HSE06 predicts that oxygen at the selenium position adjacent to hydrogen at an interstitial site in 2H-WSe2 (2H polytype, at the measured lattice, charge 0, C3v symmetry, local vibrational mode: the 2nd highest of 4, a bend or wag of H across its bond to O, 2-fold degenerate) has a harmonic vibrational frequency (72-site supercell, single k-point) of 784 cm^-1.
HSE06-D3(BJ) gives the band of the O-H stretch of hydrogen-bonded OH bonded to Hf and Si (one mode per cell) at the reacting site before the step O-HfBr3* + H2S → O-HfBr2(SH)* + HBr (earlier: HfBr4 binds at O-H and loses Br as HBr) on α-cristobalite SiO2(101) surface with 4.9 single silanol groups per nm² (simulation cell of 1.6 nm²) (remark: such values missed their lab check in r2SCAN+rVV10) a harmonic frequency of 3635 cm^-1.
r²SCAN gives an N atom (bonded to 6 Ta at 2.18 to 2.29 Å; 3.2 Å from the defect's centre; 4.4 Å into the electrode from the electrode's outer plane) at an N vacancy (4.4 Å into the electrode from the electrode's outer plane) in a stack of amorphous Al2O3 between TaN(001) electrodes with 4.8 more O per nm² (remark: one small model of the interface; the stack has a lower, rebuilt form) a ground-state Bader charge of N of -1.83 e.
LDA predicts that wurtzite AlN with Mg on 16.7% of the cation sites and Ti on 16.7% of the cation sites ((0001) film at +2% biaxial strain, one quasi-random Al32Mg8Ti8N48 cell, uniform polarization reversal through the layered hexagonal structure) (remark: the same calculation in r2SCAN+rVV10 missed its lab check; real films switch at far lower fields) has a homogeneous-switching coercive field from the path's steepest slope, forward of 11.0 MV/cm and an intrinsic coercive field from the maximum slope of the switching path, backward of 10.7 MV/cm.
r2SCAN on a learned potential's geometries predicts that one hydrogen atom introduced into the amorphous Ta50C25N25 structure (averaged over cells) (remark: the chain of hops may not join up in DFT; a learned potential made the glass) has an average hopping distance along the lowest-barrier endless path of 1.9 Å.
DD-PBE0 on HSE06 geometries predicts that Ga on Si's site next to interstitial C in 4H-SiC (space group P63mc) (4H polytype, charge 0, spin 1/2, on the quasi-cubic site of Si, about Cs symmetry, nucleus: Si with 4 C at 1.79 to 1.86 Å, 1.79 Å from the atom with the most spin, mean of 2 alike) has a net unpaired spin inside the atomic Voronoi polyhedron of 0.051 electrons.
PBEsol + non-self-consistent spin-orbit coupling on rescaled r2SCAN geometries predicts that a freestanding (100) thin film (t = 5.01 nm) of Ir (space group Fm-3m) (conduction along [001] at 300 K, 26 atomic planes thick) (remark: not checked against measurements) has a ballistic conductance per unit width for a Fermi level shift of -0.2 eV of 101 G₀/nm, a ballistic conductance per unit width for a Fermi level shift of -0.1 eV of 102 G₀/nm, a ballistic conductance per unit width for a Fermi level shift of +0.1 eV of 104 G₀/nm and a ballistic conductance per unit width for a Fermi level shift of +0.2 eV of 105 G₀/nm.
PBEsol ΔSCF on r2SCAN+rVV10 geometries gives an O atom (in C5H7CuO2; bonded to C and Cu; one of 2 alike) of the adsorbed product of the step Cu(acac)2 → Cu(acac)* + acac* on bare Rh(111) surface (adsorbate coverage of 1.01 per nm²) (remark: not checked against measurements; the product may have lower forms) an E_B(O 1s) + Φ(adsorbate-free surface) − E_B(O 1s of O bonded to 2 H in gas-phase H2O) of -3.66 eV.
r2SCAN+rVV10 predicts that GaN(0001), with OH on three in four of the top Ga atoms and H2O on the rest, after adsorbing 7.6 HF per nm² (1.05 nm² cell) (remark: a rebuilt layer, which a real surface needn't reach; from a provisional projection; the polar slab has an unscreened field; the starting surface has a lower form) has an average ICOHP of uncleaved gallium–nitrogen back bonds before the surface is modified (raised surface Ga with 2 added F attached) of -5.64 eV and a mean ICOHP per surviving Ga–N back bond on the modified surface (lifted surface Ga bonded to 2 of the added F atoms) of -4.67 eV.
HSE06 predicts that an O atom (bonded to 4 Hf at 2.11 to 2.53 Å; 4.5 Å from the defect's centre; 3.4 Å into the amorphous HfO2 from the other interface) at an O vacancy (charge +2; 4.1 Å into the amorphous HfO2 from the interface) in a stack of a-HfO2 on a-Al2O3 (remark: one small model of the interface) has a ground-state IAO charge of O of -0.80 e.
LDA on r2SCAN+rVV10 geometries gives (001)-oriented polar orthorhombic Hf0.5Zr0.5O2 (space group Pca2_1) between short-circuited (110)-oriented molybdenum electrodes (8 cation planes thick, ordered alloy, bcc Mo strained to fit the film, abrupt single-domain model, polarization counted from cubic fluorite, with 1/2 O removed for each outermost cation at its top interface, at the bottom electrode) (remark: the same calculation in r2SCAN+rVV10 missed its lab check; includes any change in the interface's bonding) a change in the interfacial barrier E_C − E_F on ferroelectric switching (P away from minus toward the electrode) of 0.00 eV.
LDA predicts that polar Pca2₁ HfO2 containing Pr on 6.25% of cation sites together with compensating O-site vacancies on 1.56% of O sites (zero external stress, single Hf30Pr2O63 SQS cell, concerted ferroelectric switching by O migration across the cation layers via Pbcm) (remark: not checked against measurements) has a ferroelectric switching barrier of 151.3 meV per formula unit, an E_reversed − E_initial (dopants fixed in place) of 4.5 meV per formula unit and a c-axis spontaneous polarization, half the polarization change on switching of 66.2 μC/cm².